Relaxed structures from a DFT study of these cases:
- a 2-atom In cluster on Ir(111)
- a single In adatom on Ir(111)
- a 3-atom In cluster on Ir(111)
- a 4-atom In cluster on Ir(111)
- a 5-atom In cluster on Ir(111)
- a 6-atom In cluster on Ir(111)

They can include metastable forms and reference structures, such as a clean host or a free molecule. Learned potentials proposed many of the starting structures, and made any amorphous part.

A slab (In5Ir64), relaxed in RPBE with the first 32 atoms held:
69
Lattice="10.9924 0 0 5.4962 9.5197 0 0 0 25.4431" pbc="T T F"
Ir 1.375 0.794 2.027
Ir 4.122 0.794 2.027
Ir 6.871 0.794 2.027
Ir 9.619 0.794 2.027
Ir 2.748 3.173 2.027
Ir 5.496 3.173 2.027
Ir 8.244 3.173 2.027
Ir 10.992 3.173 2.027
Ir 4.122 5.553 2.027
Ir 6.871 5.553 2.027
Ir 9.619 5.553 2.027
Ir 12.367 5.553 2.027
Ir 5.496 7.933 2.027
Ir 8.244 7.933 2.027
Ir 10.992 7.933 2.027
Ir 13.74 7.933 2.027
Ir 2.748 1.586 4.272
Ir 5.496 1.586 4.272
Ir 8.244 1.586 4.272
Ir 10.992 1.586 4.272
Ir 4.122 3.966 4.272
Ir 6.871 3.966 4.272
Ir 9.619 3.966 4.272
Ir 12.367 3.966 4.272
Ir 5.496 6.347 4.272
Ir 8.244 6.347 4.272
Ir 10.992 6.347 4.272
Ir 13.74 6.347 4.272
Ir 6.871 8.727 4.272
Ir 9.619 8.727 4.272
Ir 12.367 8.727 4.272
Ir 15.115 8.727 4.272
Ir 0.003 0.007 6.483
Ir 8.241 0.007 6.483
Ir 4.122 2.387 6.48
Ir 6.885 2.38 6.494
Ir 9.618 2.378 6.498
Ir 12.352 2.38 6.494
Ir 5.505 4.754 6.481
Ir 8.249 4.758 6.49
Ir 10.988 4.758 6.49
Ir 13.732 4.754 6.481
Ir 6.874 7.138 6.477
Ir 9.618 7.133 6.48
Ir 12.362 7.138 6.477
Ir 15.115 7.144 6.474
Ir 8.246 9.517 6.474
Ir 10.992 9.517 6.474
Ir 1.4 0.771 8.715
Ir 4.122 0.792 8.674
Ir 6.845 0.771 8.715
Ir 9.618 0.779 8.728
Ir 2.776 3.173 8.686
Ir 5.469 3.173 8.686
Ir 8.235 3.174 8.719
Ir 11.002 3.174 8.72
Ir 4.122 5.561 8.676
Ir 6.838 5.58 8.713
Ir 9.618 5.578 8.735
Ir 12.399 5.579 8.713
Ir 5.488 7.921 8.675
Ir 8.247 7.946 8.675
Ir 10.99 7.946 8.675
Ir 13.749 7.921 8.675
In 7.982 1.492 11.096
In 11.256 1.492 11.095
In 7.985 4.903 11.097
In 11.252 4.903 11.097
In 9.619 3.197 13.445

A slab (In5Ir64), relaxed in PBEsol with the first 32 atoms held:
69
Lattice="10.834 0 0 5.417 9.3825 0 0 0 25.0764" pbc="T T F"
Ir 1.355 0.782 1.998
Ir 4.063 0.782 1.998
Ir 6.772 0.782 1.998
Ir 9.48 0.782 1.998
Ir 2.708 3.127 1.998
Ir 5.417 3.127 1.998
Ir 8.125 3.127 1.998
Ir 10.834 3.127 1.998
Ir 4.063 5.473 1.998
Ir 6.772 5.473 1.998
Ir 9.48 5.473 1.998
Ir 12.188 5.473 1.998
Ir 5.417 7.819 1.998
Ir 8.125 7.819 1.998
Ir 10.834 7.819 1.998
Ir 13.542 7.819 1.998
Ir 2.708 1.564 4.21
Ir 5.417 1.564 4.21
Ir 8.125 1.564 4.21
Ir 10.834 1.564 4.21
Ir 4.063 3.909 4.21
Ir 6.772 3.909 4.21
Ir 9.48 3.909 4.21
Ir 12.189 3.909 4.21
Ir 5.417 6.255 4.21
Ir 8.125 6.255 4.21
Ir 10.834 6.255 4.21
Ir 13.542 6.255 4.21
Ir 6.772 8.601 4.21
Ir 9.48 8.601 4.21
Ir 12.188 8.601 4.21
Ir 14.897 8.601 4.21
Ir 0.004 0.006 6.394
Ir 8.121 0.006 6.394
Ir 6.783 2.345 6.404
Ir 9.48 2.342 6.404
Ir 12.177 2.345 6.404
Ir 4.063 2.352 6.391
Ir 5.425 4.685 6.394
Ir 8.129 4.691 6.399
Ir 10.831 4.691 6.399
Ir 13.535 4.686 6.394
Ir 6.775 7.035 6.389
Ir 9.48 7.032 6.39
Ir 12.185 7.035 6.389
Ir 14.897 7.04 6.387
Ir 8.127 9.38 6.385
Ir 10.833 9.38 6.385
Ir 1.381 0.759 8.591
Ir 4.063 0.78 8.553
Ir 6.744 0.759 8.591
Ir 9.48 0.765 8.602
Ir 2.735 3.127 8.566
Ir 5.39 3.127 8.566
Ir 8.118 3.128 8.585
Ir 10.841 3.128 8.585
Ir 4.063 5.481 8.556
Ir 6.737 5.5 8.59
Ir 9.48 5.5 8.61
Ir 12.223 5.5 8.59
Ir 5.409 7.807 8.556
Ir 8.128 7.831 8.554
Ir 10.831 7.831 8.554
Ir 13.551 7.807 8.556
In 7.902 1.492 10.885
In 11.059 1.496 10.885
In 7.9 4.793 10.886
In 11.056 4.796 10.886
In 9.479 3.147 13.049

A slab (In6Ir64), relaxed in r2SCAN+rVV10 with the first 32 atoms held:
70
Lattice="10.8442 0 0 5.4221 9.3913 0 0 0 25.1" pbc="T T F"
Ir 1.356 0.783 2
Ir 4.067 0.783 2
Ir 6.778 0.783 2
Ir 9.489 0.783 2
Ir 2.711 3.13 2
Ir 5.422 3.13 2
Ir 8.133 3.13 2
Ir 10.844 3.13 2
Ir 4.067 5.478 2
Ir 6.778 5.478 2
Ir 9.489 5.478 2
Ir 12.2 5.478 2
Ir 5.422 7.826 2
Ir 8.133 7.826 2
Ir 10.844 7.826 2
Ir 13.555 7.826 2
Ir 2.711 1.565 4.214
Ir 5.422 1.565 4.214
Ir 8.133 1.565 4.214
Ir 10.844 1.565 4.214
Ir 4.067 3.913 4.214
Ir 6.778 3.913 4.214
Ir 9.489 3.913 4.214
Ir 12.2 3.913 4.214
Ir 5.422 6.261 4.214
Ir 8.133 6.261 4.214
Ir 10.844 6.261 4.214
Ir 13.555 6.261 4.214
Ir 6.778 8.609 4.214
Ir 9.489 8.609 4.214
Ir 12.2 8.609 4.214
Ir 14.911 8.609 4.214
Ir 2.714 0.004 6.393
Ir 10.835 0.005 6.399
Ir 1.357 2.347 6.399
Ir 4.063 2.35 6.395
Ir 6.777 2.348 6.385
Ir 9.492 2.348 6.403
Ir 5.419 4.698 6.395
Ir 8.139 4.691 6.402
Ir 10.846 4.698 6.414
Ir 13.552 4.698 6.397
Ir 4.067 7.043 6.399
Ir 6.776 7.04 6.393
Ir 9.491 7.042 6.386
Ir 12.199 7.042 6.415
Ir 10.851 9.389 6.402
Ir 13.557 9.389 6.403
Ir 1.367 0.748 8.598
Ir 4.063 0.783 8.564
Ir 6.764 0.814 8.595
Ir 9.489 0.783 8.576
Ir 2.734 3.115 8.621
Ir 5.427 3.128 8.561
Ir 8.1 3.127 8.594
Ir 10.833 3.122 8.594
Ir 4.092 5.465 8.62
Ir 6.776 5.482 8.564
Ir 9.469 5.489 8.615
Ir 12.204 5.476 8.599
Ir 5.457 7.833 8.598
Ir 8.128 7.829 8.559
Ir 10.825 7.839 8.616
Ir 13.558 7.841 8.595
In 1.254 2.076 10.924
In 9.311 3.693 10.921
In 2.782 4.654 10.944
In 10.826 6.273 10.937
In 4.252 7.264 10.924
In 12.303 8.874 10.921

A slab (In6Ir64), relaxed in r2SCAN+rVV10 with the first 32 atoms held:
70
Lattice="10.8442 0 0 5.4221 9.3913 0 0 0 25.1" pbc="T T F"
Ir 1.356 0.783 2
Ir 4.067 0.783 2
Ir 6.778 0.783 2
Ir 9.489 0.783 2
Ir 2.711 3.13 2
Ir 5.422 3.13 2
Ir 8.133 3.13 2
Ir 10.844 3.13 2
Ir 4.067 5.478 2
Ir 6.778 5.478 2
Ir 9.489 5.478 2
Ir 12.2 5.478 2
Ir 5.422 7.826 2
Ir 8.133 7.826 2
Ir 10.844 7.826 2
Ir 13.555 7.826 2
Ir 2.711 1.565 4.214
Ir 5.422 1.565 4.214
Ir 8.133 1.565 4.214
Ir 10.844 1.565 4.214
Ir 4.067 3.913 4.214
Ir 6.778 3.913 4.214
Ir 9.489 3.913 4.214
Ir 12.2 3.913 4.214
Ir 5.422 6.261 4.214
Ir 8.133 6.261 4.214
Ir 10.844 6.261 4.214
Ir 13.555 6.261 4.214
Ir 6.778 8.609 4.214
Ir 9.489 8.609 4.214
Ir 12.2 8.609 4.214
Ir 14.911 8.609 4.214
Ir 8.134 0 6.399
Ir 10.841 0.006 6.38
Ir 1.357 2.346 6.42
Ir 4.061 2.343 6.4
Ir 9.49 2.349 6.404
Ir 6.779 2.352 6.397
Ir 5.417 4.7 6.403
Ir 8.139 4.688 6.381
Ir 10.844 4.694 6.412
Ir 13.55 4.695 6.379
Ir 4.066 7.039 6.404
Ir 6.776 7.044 6.405
Ir 9.489 7.04 6.406
Ir 12.194 7.04 6.402
Ir 8.127 9.39 6.402
Ir 10.844 9.389 6.384
Ir 9.482 0.745 8.603
Ir 1.342 0.758 8.596
Ir 4.103 0.781 8.587
Ir 6.777 0.781 8.561
Ir 2.735 3.136 8.608
Ir 5.424 3.118 8.575
Ir 8.111 3.123 8.621
Ir 10.853 3.128 8.603
Ir 4.059 5.469 8.595
Ir 6.772 5.477 8.587
Ir 9.48 5.488 8.593
Ir 12.212 5.491 8.608
Ir 5.426 7.84 8.598
Ir 8.13 7.84 8.58
Ir 13.556 7.84 8.568
Ir 10.857 7.856 8.598
In 2.833 1.28 10.915
In 9.565 2.137 10.913
In 12.293 3.939 10.94
In 8.055 4.783 10.939
In 5.343 6.288 10.904
In 10.737 6.498 10.919

A slab (In6Ir64), relaxed in r2SCAN+rVV10 with the first 32 atoms held:
70
Lattice="10.8442 0 0 5.4221 9.3913 0 0 0 25.1" pbc="T T F"
Ir 1.356 0.783 2
Ir 4.067 0.783 2
Ir 6.778 0.783 2
Ir 9.489 0.783 2
Ir 2.711 3.13 2
Ir 5.422 3.13 2
Ir 8.133 3.13 2
Ir 10.844 3.13 2
Ir 4.067 5.478 2
Ir 6.778 5.478 2
Ir 9.489 5.478 2
Ir 12.2 5.478 2
Ir 5.422 7.826 2
Ir 8.133 7.826 2
Ir 10.844 7.826 2
Ir 13.555 7.826 2
Ir 2.711 1.565 4.214
Ir 5.422 1.565 4.214
Ir 8.133 1.565 4.214
Ir 10.844 1.565 4.214
Ir 4.067 3.913 4.214
Ir 6.778 3.913 4.214
Ir 9.489 3.913 4.214
Ir 12.2 3.913 4.214
Ir 5.422 6.261 4.214
Ir 8.133 6.261 4.214
Ir 10.844 6.261 4.214
Ir 13.555 6.261 4.214
Ir 6.778 8.609 4.214
Ir 9.489 8.609 4.214
Ir 12.2 8.609 4.214
Ir 14.911 8.609 4.214
Ir 2.704 0.003 6.392
Ir 5.427 0.008 6.402
Ir 1.362 2.346 6.402
Ir 4.067 2.346 6.407
Ir 6.763 2.347 6.409
Ir 9.49 2.346 6.398
Ir 2.714 4.695 6.403
Ir 5.416 4.697 6.401
Ir 8.124 4.688 6.396
Ir 10.851 4.687 6.397
Ir 4.066 7.041 6.395
Ir 6.767 7.047 6.398
Ir 9.486 7.046 6.39
Ir 12.206 7.045 6.394
Ir 13.561 9.386 6.391
Ir 16.261 9.385 6.407
Ir 1.36 0.777 8.593
Ir 4.066 0.766 8.62
Ir 6.798 0.759 8.603
Ir 9.462 0.801 8.599
Ir 2.7 3.131 8.599
Ir 5.429 3.136 8.599
Ir 8.158 3.133 8.572
Ir 10.819 3.14 8.57
Ir 4.061 5.494 8.623
Ir 6.816 5.499 8.597
Ir 9.487 5.486 8.563
Ir 12.163 5.504 8.601
Ir 5.422 7.804 8.599
Ir 8.153 7.811 8.561
Ir 10.835 7.813 8.564
Ir 13.545 7.831 8.565
In 2.557 1.533 10.913
In 5.677 1.52 10.897
In 13.324 4.801 10.896
In 5.645 4.864 10.896
In 16.156 9.326 10.901
In 4.133 3.222 13.102

A slab (In6Ir64), relaxed in r2SCAN+rVV10 with the first 32 atoms held:
70
Lattice="10.8442 0 0 5.4221 9.3913 0 0 0 25.1" pbc="T T F"
Ir 1.356 0.783 2
Ir 4.067 0.783 2
Ir 6.778 0.783 2
Ir 9.489 0.783 2
Ir 2.711 3.13 2
Ir 5.422 3.13 2
Ir 8.133 3.13 2
Ir 10.844 3.13 2
Ir 4.067 5.478 2
Ir 6.778 5.478 2
Ir 9.489 5.478 2
Ir 12.2 5.478 2
Ir 5.422 7.826 2
Ir 8.133 7.826 2
Ir 10.844 7.826 2
Ir 13.555 7.826 2
Ir 2.711 1.565 4.214
Ir 5.422 1.565 4.214
Ir 8.133 1.565 4.214
Ir 10.844 1.565 4.214
Ir 4.067 3.913 4.214
Ir 6.778 3.913 4.214
Ir 9.489 3.913 4.214
Ir 12.2 3.913 4.214
Ir 5.422 6.261 4.214
Ir 8.133 6.261 4.214
Ir 10.844 6.261 4.214
Ir 13.555 6.261 4.214
Ir 6.778 8.609 4.214
Ir 9.489 8.609 4.214
Ir 12.2 8.609 4.214
Ir 14.911 8.609 4.214
Ir 2.705 0.002 6.391
Ir 8.137 0.005 6.41
Ir 10.843 0 6.404
Ir 6.781 2.342 6.399
Ir 12.197 2.346 6.399
Ir 4.062 2.351 6.394
Ir 9.486 2.35 6.408
Ir 5.419 4.691 6.39
Ir 8.14 4.694 6.397
Ir 10.842 4.683 6.408
Ir 13.546 4.695 6.415
Ir 6.776 7.045 6.39
Ir 9.486 7.045 6.387
Ir 12.209 7.038 6.393
Ir 14.904 7.049 6.4
Ir 10.839 9.389 6.389
Ir 1.375 0.766 8.625
Ir 4.076 0.774 8.56
Ir 6.741 0.77 8.599
Ir 9.482 0.777 8.596
Ir 2.744 3.116 8.618
Ir 5.422 3.136 8.564
Ir 8.121 3.139 8.619
Ir 10.849 3.13 8.591
Ir 4.11 5.487 8.589
Ir 6.771 5.478 8.559
Ir 9.478 5.514 8.601
Ir 12.174 5.519 8.605
Ir 5.438 7.792 8.598
Ir 8.146 7.823 8.557
Ir 10.838 7.832 8.56
Ir 13.538 7.816 8.579
In 7.926 1.422 10.891
In 1.491 2.333 10.917
In 9.588 4.146 10.893
In 13.691 5.034 10.914
In 5.311 9.089 10.911
In 10.07 1.925 13.118

A slab (In6Ir64), relaxed in RPBE with the first 32 atoms held:
70
Lattice="10.9924 0 0 5.4962 9.5197 0 0 0 25.4431" pbc="T T F"
Ir 1.375 0.794 2.027
Ir 4.122 0.794 2.027
Ir 6.871 0.794 2.027
Ir 9.619 0.794 2.027
Ir 2.748 3.173 2.027
Ir 5.496 3.173 2.027
Ir 8.244 3.173 2.027
Ir 10.992 3.173 2.027
Ir 4.122 5.553 2.027
Ir 6.871 5.553 2.027
Ir 9.619 5.553 2.027
Ir 12.367 5.553 2.027
Ir 5.496 7.933 2.027
Ir 8.244 7.933 2.027
Ir 10.992 7.933 2.027
Ir 13.74 7.933 2.027
Ir 2.748 1.586 4.272
Ir 5.496 1.586 4.272
Ir 8.244 1.586 4.272
Ir 10.992 1.586 4.272
Ir 4.122 3.966 4.272
Ir 6.871 3.966 4.272
Ir 9.619 3.966 4.272
Ir 12.367 3.966 4.272
Ir 5.496 6.347 4.272
Ir 8.244 6.347 4.272
Ir 10.992 6.347 4.272
Ir 13.74 6.347 4.272
Ir 6.871 8.727 4.272
Ir 9.619 8.727 4.272
Ir 12.367 8.727 4.272
Ir 15.115 8.727 4.272
Ir 2.75 0.003 6.475
Ir 10.982 0.006 6.483
Ir 4.117 2.383 6.48
Ir 6.87 2.38 6.47
Ir 9.624 2.382 6.491
Ir 12.366 2.382 6.484
Ir 5.491 4.763 6.48
Ir 8.251 4.756 6.483
Ir 10.995 4.762 6.5
Ir 13.737 4.762 6.482
Ir 6.869 7.136 6.475
Ir 9.622 7.138 6.473
Ir 12.366 7.136 6.5
Ir 15.113 7.14 6.484
Ir 10.999 9.516 6.483
Ir 13.742 9.514 6.491
Ir 1.388 0.762 8.704
Ir 4.119 0.793 8.674
Ir 6.854 0.82 8.701
Ir 9.62 0.792 8.692
Ir 2.767 3.156 8.733
Ir 5.5 3.171 8.671
Ir 8.213 3.174 8.701
Ir 10.984 3.167 8.721
Ir 4.146 5.545 8.733
Ir 6.868 5.556 8.674
Ir 9.601 5.559 8.729
Ir 12.372 5.55 8.718
Ir 5.53 7.937 8.705
Ir 8.242 7.935 8.668
Ir 10.979 7.946 8.729
Ir 13.741 7.944 8.72
In 1.264 1.997 11.144
In 9.363 3.68 11.137
In 2.863 4.692 11.132
In 10.95 6.372 11.125
In 4.393 7.426 11.143
In 12.487 9.093 11.138

A slab (In6Ir64), relaxed in PBEsol with the first 32 atoms held:
70
Lattice="10.834 0 0 5.417 9.3825 0 0 0 25.0764" pbc="T T F"
Ir 1.355 0.782 1.998
Ir 4.063 0.782 1.998
Ir 6.772 0.782 1.998
Ir 9.48 0.782 1.998
Ir 2.708 3.127 1.998
Ir 5.417 3.127 1.998
Ir 8.125 3.127 1.998
Ir 10.834 3.127 1.998
Ir 4.063 5.473 1.998
Ir 6.772 5.473 1.998
Ir 9.48 5.473 1.998
Ir 12.188 5.473 1.998
Ir 5.417 7.819 1.998
Ir 8.125 7.819 1.998
Ir 10.834 7.819 1.998
Ir 13.542 7.819 1.998
Ir 2.708 1.564 4.21
Ir 5.417 1.564 4.21
Ir 8.125 1.564 4.21
Ir 10.834 1.564 4.21
Ir 4.063 3.909 4.21
Ir 6.772 3.909 4.21
Ir 9.48 3.909 4.21
Ir 12.189 3.909 4.21
Ir 5.417 6.255 4.21
Ir 8.125 6.255 4.21
Ir 10.834 6.255 4.21
Ir 13.542 6.255 4.21
Ir 6.772 8.601 4.21
Ir 9.48 8.601 4.21
Ir 12.188 8.601 4.21
Ir 14.897 8.601 4.21
Ir 2.71 0.003 6.388
Ir 10.825 0.005 6.399
Ir 1.356 2.345 6.395
Ir 4.059 2.347 6.391
Ir 6.771 2.346 6.383
Ir 9.482 2.345 6.399
Ir 5.415 4.694 6.391
Ir 8.131 4.687 6.397
Ir 10.834 4.693 6.407
Ir 13.54 4.693 6.394
Ir 4.064 7.036 6.395
Ir 6.769 7.034 6.388
Ir 9.481 7.036 6.383
Ir 12.187 7.036 6.407
Ir 10.84 9.38 6.397
Ir 13.544 9.381 6.399
Ir 1.367 0.75 8.589
Ir 4.059 0.783 8.557
Ir 6.757 0.81 8.585
Ir 9.48 0.782 8.573
Ir 2.734 3.112 8.608
Ir 5.422 3.124 8.552
Ir 8.094 3.125 8.585
Ir 10.824 3.122 8.58
Ir 4.089 5.46 8.608
Ir 6.768 5.476 8.557
Ir 9.459 5.485 8.602
Ir 12.191 5.471 8.584
Ir 5.452 7.824 8.589
Ir 8.121 7.822 8.55
Ir 10.814 7.831 8.602
Ir 13.543 7.83 8.579
In 1.245 2.083 10.917
In 9.312 3.688 10.915
In 2.768 4.657 10.935
In 10.823 6.262 10.929
In 4.236 7.261 10.916
In 12.297 8.858 10.915

A slab (In6Ir64), relaxed in RPBE with the first 32 atoms held:
70
Lattice="10.9924 0 0 5.4962 9.5197 0 0 0 25.4431" pbc="T T F"
Ir 1.375 0.794 2.027
Ir 4.122 0.794 2.027
Ir 6.871 0.794 2.027
Ir 9.619 0.794 2.027
Ir 2.748 3.173 2.027
Ir 5.496 3.173 2.027
Ir 8.244 3.173 2.027
Ir 10.992 3.173 2.027
Ir 4.122 5.553 2.027
Ir 6.871 5.553 2.027
Ir 9.619 5.553 2.027
Ir 12.367 5.553 2.027
Ir 5.496 7.933 2.027
Ir 8.244 7.933 2.027
Ir 10.992 7.933 2.027
Ir 13.74 7.933 2.027
Ir 2.748 1.586 4.272
Ir 5.496 1.586 4.272
Ir 8.244 1.586 4.272
Ir 10.992 1.586 4.272
Ir 4.122 3.966 4.272
Ir 6.871 3.966 4.272
Ir 9.619 3.966 4.272
Ir 12.367 3.966 4.272
Ir 5.496 6.347 4.272
Ir 8.244 6.347 4.272
Ir 10.992 6.347 4.272
Ir 13.74 6.347 4.272
Ir 6.871 8.727 4.272
Ir 9.619 8.727 4.272
Ir 12.367 8.727 4.272
Ir 15.115 8.727 4.272
Ir 2.742 0.004 6.482
Ir 5.501 0.008 6.485
Ir 1.382 2.378 6.492
Ir 4.123 2.378 6.496
Ir 6.856 2.379 6.493
Ir 9.621 2.381 6.482
Ir 2.752 4.759 6.489
Ir 5.492 4.76 6.487
Ir 8.237 4.753 6.48
Ir 11 4.752 6.481
Ir 4.123 7.138 6.482
Ir 6.863 7.143 6.48
Ir 9.617 7.144 6.473
Ir 12.373 7.141 6.478
Ir 5.494 9.515 6.493
Ir 13.747 9.516 6.477
Ir 1.376 0.786 8.719
Ir 4.123 0.779 8.734
Ir 6.887 0.771 8.714
Ir 9.594 0.811 8.708
Ir 2.737 3.176 8.717
Ir 5.503 3.179 8.715
Ir 8.269 3.176 8.684
Ir 10.966 3.183 8.683
Ir 4.117 5.569 8.735
Ir 6.906 5.573 8.709
Ir 9.617 5.561 8.675
Ir 12.332 5.578 8.712
Ir 5.497 7.914 8.709
Ir 8.263 7.917 8.674
Ir 10.982 7.92 8.675
Ir 13.729 7.938 8.678
In 5.806 1.532 11.098
In 2.596 1.557 11.098
In 13.48 4.909 11.096
In 5.747 4.958 11.094
In 16.307 9.417 11.115
In 4.186 3.276 13.458

A slab (In6Ir64), relaxed in PBEsol with the first 32 atoms held:
70
Lattice="10.834 0 0 5.417 9.3825 0 0 0 25.0764" pbc="T T F"
Ir 1.355 0.782 1.998
Ir 4.063 0.782 1.998
Ir 6.772 0.782 1.998
Ir 9.48 0.782 1.998
Ir 2.708 3.127 1.998
Ir 5.417 3.127 1.998
Ir 8.125 3.127 1.998
Ir 10.834 3.127 1.998
Ir 4.063 5.473 1.998
Ir 6.772 5.473 1.998
Ir 9.48 5.473 1.998
Ir 12.188 5.473 1.998
Ir 5.417 7.819 1.998
Ir 8.125 7.819 1.998
Ir 10.834 7.819 1.998
Ir 13.542 7.819 1.998
Ir 2.708 1.564 4.21
Ir 5.417 1.564 4.21
Ir 8.125 1.564 4.21
Ir 10.834 1.564 4.21
Ir 4.063 3.909 4.21
Ir 6.772 3.909 4.21
Ir 9.48 3.909 4.21
Ir 12.189 3.909 4.21
Ir 5.417 6.255 4.21
Ir 8.125 6.255 4.21
Ir 10.834 6.255 4.21
Ir 13.542 6.255 4.21
Ir 6.772 8.601 4.21
Ir 9.48 8.601 4.21
Ir 12.188 8.601 4.21
Ir 14.897 8.601 4.21
Ir 2.704 0.001 6.39
Ir 5.422 0.007 6.397
Ir 1.359 2.345 6.399
Ir 4.064 2.343 6.402
Ir 6.761 2.345 6.404
Ir 9.482 2.346 6.396
Ir 2.711 4.692 6.398
Ir 5.414 4.692 6.396
Ir 8.12 4.685 6.392
Ir 10.841 4.685 6.393
Ir 4.063 7.037 6.393
Ir 6.764 7.04 6.394
Ir 9.479 7.04 6.385
Ir 12.195 7.038 6.391
Ir 5.414 9.378 6.4
Ir 13.548 9.379 6.389
Ir 1.36 0.777 8.581
Ir 4.063 0.763 8.606
Ir 6.788 0.76 8.594
Ir 9.455 0.799 8.587
Ir 2.698 3.127 8.584
Ir 5.423 3.133 8.584
Ir 8.148 3.131 8.565
Ir 10.809 3.138 8.565
Ir 4.057 5.49 8.605
Ir 6.81 5.492 8.587
Ir 9.479 5.48 8.554
Ir 12.153 5.497 8.591
Ir 5.417 7.797 8.588
Ir 8.144 7.803 8.554
Ir 10.824 7.805 8.556
Ir 13.531 7.824 8.558
In 2.554 1.535 10.907
In 5.665 1.529 10.89
In 13.318 4.791 10.889
In 5.633 4.858 10.889
In 16.147 9.314 10.89
In 4.127 3.219 13.079
